elementary step NH2* + O* → NH* + OH* on N/Ti-terminated TiN(100) | rev-vdW-DF2 | N-H distance in the transition state (breaking bond) 1.41 Å | H-O distance in the transition state (forming bond) 1.16 Å | magnitude of the transition state's imaginary frequency (rigid slab) 904 cm-1 | net Bader charge on the adsorbate in the transition state -1.37 e | zero-point correction to the forward barrier -0.12 eV
a parallel bilayer of boron phosphide on MoS2 midway between AbA Bc and AbA Ca stacking, sites lettered from the bottom, anions in capitals, strained to a common lattice | HSE06-D3(BJ) on r2SCAN+rVV10 geometries (remark: not checked against measurements) | electrostatic potential step (vacuum above minus below) 152.5 mV
SiO2/GaN (polar faces), O atom (bonded to 2 Si at 1.64 to 1.65 Å with an angle of 142°; 6.2 Å into the amorphous SiO2 from the interface at the Ga face (0001) of GaN) in a stack | HSE06 ΔSCF (remark: atoms' shifts narrowly missed their lab check; one small model of the interface) | core-level O 1s binding-energy shift (relative to the mean line inside the amorphous SiO2) 0.16 eV
gas-phase dissociative ionization e⁻ + MoCl2(NCMe) → MoCl(NCMe)⁺ + Cl + 2 e⁻, NCMe: acetonitrile | r2SCAN-D4//ωB97X-D3(BJ) (remark: not checked against measurements) | thermochemical threshold energy at 0 K 11.23 eV
bare Mo(110) surface, reaction TaCl5 → TaCl4* + Cl* at a full inhibitor layer of aniline (bound by aniline → C6H6N* + ½ H2; 2.6 per nm²), less one molecule per cell,, at a gas pressure of 10 Pa, in a 1.54 nm² simulation cell | transition-state theory on rev-vdW-DF2//r2SCAN+rVV10 (remark: not checked against measurements; with estimated vibrations) | log10 of the rate constant of the reaction from the adsorbed state in s⁻¹ (400 °C) 7.3
amorphous In-Zn oxide (In:Zn = 1:1), O atom (bonded to 1 In and 3 Zn; 3.68 Å from the defect) at interstitial H (charge -1; as a hydroxyl; nearest metals Zn at 2.0 Å, In at 2.4 Å, In at 2.7 Å, In at 2.7 Å and In at 3.0 Å) | HSE06 on r2SCAN geometries (remark: such values missed their lab check; a learned potential made the glass; metals trap two of the electrons, and in HSE06 such forms are almost never as stable as charge +1) | quadrupole coupling C_Q of ¹⁷O 2.40 MHz
gaseous AsO2H⁺, doublet, cation of: hydridodioxoarsenic | ωB97X-D3(BJ) | harmonic wavenumber (mode 1 of 6 in ascending order) 239 cm-1 | harmonic wavenumber (mode 2 of 6 in ascending order) 449 cm-1 | harmonic wavenumber (mode 3 of 6 in ascending order) 718 cm-1 | harmonic wavenumber (mode 4 of 6 in ascending order) 795 cm-1 | harmonic wavenumber (mode 5 of 6 in ascending order) 1122 cm-1 | harmonic wavenumber (mode 6 of 6 in ascending order) 2281 cm-1
diamond cubic Si (space group Fd-3m), Te on Si's site next to a vacancy of Si, charge -1, spin 1/2, about Cs symmetry, nucleus: Si with 4 Si at 2.36 to 2.37 Å, 6.15 Å from the atom with the most spin, mean of 2 alike | PBEsol on HSE06 geometries | net spin on the atom (in its Voronoi cell) 0.012 electrons
amorphous Al2O3 with 7.2×10¹⁴ OH/cm², reaction O-H* + HfCl4 → O-HfCl3* + HCl at a full inhibitor layer of butylphosphonic acid (bound by BuPO3H2 + OH* → PC4H10O3* + H2O; 5.4 per nm²), less one molecule per cell,, A = 1.11 nm² per cell | optB88-vdW//r2SCAN+rVV10 (remark: not checked against measurements; one patch of a glass that a learned potential made; the reference layer relaxed to a lower form; the slab has a lower form) | reaction energy (from the separated reactants to the separated products) 0.26 eV
Ti (space group P63/mmc), B migration by the interstitial mechanism | PBEsol on rescaled r2SCAN geometries (remark: the same calculation in r2SCAN missed its lab check on diffusivities) | migration barrier for diffusion within the (001) plane (without zero-point energy) 1.06 eV | migration barrier for diffusion within the (001) plane (with zero-point energy from r2SCAN) 1.03 eV
surface step Si3H8* + Cl* ⟶ SiH3SiH2SiH2* + HCl* on C54-type TiSi2(111) terminated by Si | harmonic transition-state theory on optB88-vdW//rev-vdW-DF2 (remark: the same calculation in rev-vdW-DF2 missed its lab check on barriers) | log10 of the forward rate constant in s⁻¹ (200 °C, per site at unit coverages) 0.9 | log10 of the forward rate constant in s⁻¹ (300 °C, per site at unit coverages) 3.1 | log10 of the forward rate constant in s⁻¹ (400 °C, per site at unit coverages) 4.6 | log10 of the backward rate constant in s⁻¹ (300 °C, per site at unit coverages) 8.2
beta-Si3N4 (space group P63/m), Ge on Si's site next to interstitial H, in its lowest form at each charge | DD-r2SCAN (remark: not checked against measurements) | transition level above valence band (+1/-1) 3.61 eV | pressure coefficient of the transition level's height above the valence band (+1/-1) 0 meV/GPa | pressure coefficient of the transition level's depth below the conduction band (+1/-1) 14 meV/GPa
wurtzite Zn0.67Mg0.33O with Y on 12.5% of the cation sites and compensating vacancies on 6.25% of the cation sites, stress-free, one quasi-random Zn23Mg16Y6O48 cell | r2SCAN+rVV10 | volume per cation site 24.04 Å³ | c/a ratio 1.496 | mean internal parameter u 0.4163
normal-density amorphous SiO2 prepared by bond switching with a single Mg interstitial, q = +2, average of the lowest-energy sites of the cells | DFT (r2SCAN) (remark: the glass is a bond-switching model) | Bader charge of Mg 1.79 e | net spin moment 0 μB
m-HfO2, lanthanum dopant on a hafnium site, charge +2, spin 3/2, about C1 symmetry, nucleus: O with 1 O at 2.09 Å and 4 Hf at 2.20 to 2.45 Å, 7.0 Å from the atom with the most spin | r2SCAN on HSE06 geometries (remark: a lower, rearranged state exists) | quadrupole coupling eQVzz/h of ¹⁷O -6.56 MHz | net spin on the atom (in its Voronoi cell) 0.425 electrons
single gas-phase pair of neutral Zn and Pt atoms, lowest state found, φ defined by V(r) = (Z_1Z_2e²/4πε_0r)φ(r) | scalar-relativistic r2SCAN (remark: not checked against measurements; lacks spin-orbit coupling, which matters here) | screening function (1 Å apart) 0.00518 | screening function (1.1 Å apart) 0.00357 | screening function (1.2 Å apart) 0.00244 | screening function (1.3 Å apart) 0.00165 | screening function (1.4 Å apart) 0.00109 | screening function (1.5 Å apart) 0.000693
single gas-phase pair of neutral Si and Sb atoms, lowest-lying state found, measured from the free-atom dissociation limit | scalar-relativistic Hartree-Fock (remark: not checked against measurements) | interaction energy (2.2 Å apart) -0.388 eV
monoclinic As2Se3 (space group P21/c), Sb on Se's site, on the 4e site with 2 As neighbours at a mean 2.45 Å | DD-RSH-CAM (remark: this method missed its lab check) | transition level above valence band (+1/0) 0.63 eV | transition level below conduction band (+1/0) 1.56 eV | transition level above valence band (0/-1) 1.13 eV | transition level below conduction band (0/-1) 1.06 eV
amorphous In-Ga oxide (In:Ga = 3:1), O atom (bonded to 4 In at 2.17 to 2.25 Å), defect-free, quenched sample 4 | HSE06 on r2SCAN geometries (remark: such values missed their lab check; a learned potential made the glass) | quadrupole coupling C_Q of ¹⁷O 2.26 MHz
Ru (space group P63/mmc), Ga on Ru's site at the basal ⟨a⟩ edge dislocation, Burgers vector 1/3⟨11-20⟩, line along ⟨1-100⟩, glide plane (0001), one defect per 9.3 Å of line | DFT (PBEsol) | distance from Ga to its nearest atom (at the core) 2.49 Å | Löwdin charge of Ga (at the core) -0.73 e | distance of its best site from the core's centre 1.8 Å | excess Voronoi volume of its best site in the clean core 8.9 %
N on O's site in free-standing monolayer BiOCl | rev-vdW-DF2 (remark: a further charge may be stable) | most stable charge with Fermi level in mid gap -1 e
gas-phase reaction HfCl3I → HfCl2I + Cl | ωB97M-V//PBE0-D3(BJ) (remark: not checked against measurements) | bond dissociation enthalpy at 298 K 502.3 kJ/mol | Gibbs energy of reaction at 298 K and 1 bar 460 kJ/mol | Gibbs energy of reaction at 500 K and 1 bar 431 kJ/mol | Gibbs energy of reaction at 700 K and 1 bar 402 kJ/mol
OH-covered Cu2O(100) (5.6 bridging OH per nm²), a model for native Cu oxide, MoCl5 adsorbed, at a gas pressure of 10 Pa, in a 1.43 nm² simulation cell | transition-state theory on optB88-vdW//r2SCAN+rVV10 (remark: not checked against measurements; an electron probably moves on adsorption; includes a rearrangement of the surface) | log10 of the equilibrium fractional coverage by the intact molecule, ignoring reactions (250 °C) 0.0
single Na atom on unsupported monolayer hexagonal BN with one B vacancy at 6% equibiaxial tensile strain | r2SCAN+rVV10 (remark: not checked against measurements; leaving the opening costs more) | barrier to pass through the sheet from where it lands 1.53 eV
the reaction SiH2F* → SiHF* + H* on Ru/Si-terminated CsCl-type RuSi(110) | harmonic transition-state theory on rev-vdW-DF2 (remark: this method missed its lab check on barriers) | log10 of the forward rate constant in s⁻¹ (200 °C) 8.4 | log10 of the forward rate constant in s⁻¹ (300 °C) 9.4 | log10 of the forward rate constant in s⁻¹ (400 °C) 10.0 | log10 of the backward rate constant in s⁻¹ (300 °C, per site at unit coverages) 10.7
amorphous In-Ga-Zn oxide (In:Ga:Zn = 2:2:1), O atom (bonded to 2 In and 1 Ga at 1.82 to 2.11 Å), defect-free, quenched sample 3 | LAK on r2SCAN geometries (remark: such values missed their lab check; a learned potential made the glass) | quadrupole coupling C_Q of ¹⁷O 4.67 MHz
single gas-phase pair of neutral Sn and Pb atoms, lowest-lying state found, measured from the free-atom dissociation limit | scalar-relativistic Hartree-Fock (remark: not checked against measurements) | interaction energy (0.9 Å apart) 569.4 eV | interaction energy (1 Å apart) 365.1 eV | interaction energy (1.1 Å apart) 233.6 eV
vacant Zr site on the Si/Zr-terminated (001) facet of ZrSi (structure type CrB), without surface reconstruction | PBEsol + transition-state theory with r2SCAN vibrations (remark: the same calculation in r2SCAN missed its lab check on pure metals' adatoms; uses lower magnetic states in which it wasn't relaxed; this ideal face wouldn't be stable in equilibrium) | log10 of the defect's own diffusion coefficient in cm²/s at 300 °C (along [100]) -22.9 | log10 of the surface mass-transport diffusivity δD in cm³/s at 100 °C (along [100], stoichiometric crystal) -51.8 | log10 of the surface mass-transport diffusivity δD in cm³/s at 300 °C (along [100], stoichiometric crystal) -36.8 | log10 of the surface mass-transport diffusivity δD in cm³/s at 400 °C (along [100], stoichiometric crystal) -32.6
adsorbed Ir monomer on Cu(110) stretched biaxially by 1.5% | r2SCAN+rVV10 (remark: this method missed its lab check on metal adatoms; the adatom is metastable, as it's lower once it enters or rearranges the surface) | adsorption energy from the free atom (negative if bound) -5.581 eV
first transition state in the aqueous oxidation of the Si-Si bond of Si(SiH3)(NH2)(OH)-SiH3 (a cluster model of silicon with nitrogen) by H2O2, 3 further explicit waters, etchant at 1 mol/L, multistep oxidation; at this point: Si-O forms and 4 H transfers | B3LYP-D4/C-PCM | Si-Si distance (bond to the leaving group) 2.371 Å | magnitude of the imaginary frequency 512 cm-1 | Si-O distance (forming bond) 1.892 Å | angle between the forming bond and the bond to the leaving group 88 degrees
vacancy-compensated Mg-doped Pca2₁ Hf0.5Zr0.5O2, Mg on 3.12% of cation sites and vacancies on 1.56% of O sites, (111) layer under equibiaxial strain of -2%, one Zr16Hf15MgO63 special quasi-random cell, domain-wall-free switching with interchange of spacer and polar sublayers | r2SCAN+rVV10 | mean travel of the anions relative to the cations 0.568 Å | effective charge of an anion over its travel -1.96 e
IM2 along the aqueous-phase pathway for Si–N bond breaking by the OH⁻ anion in the Si(NHSiH3)2F-NHSiH3 cluster model of silicon nitride, 3 further explicit waters, etchant at 1 mol/L, associative path; at this point: adduct | ωB97M-V/SMD//B3LYP-D4 | Si-N Wiberg bond order (bond to the leaving group) 0.39 | intrinsic atomic orbital charge on the central Si 1.78 e | intrinsic atomic orbital charge on the leaving N -0.95 e | Si-O Wiberg bond order (new bond) 0.76